Computed values

ordered Ba0.75Sr0.25 (Fm-3m) / DFT-PBEsol / E_form: 0.0 eV per atom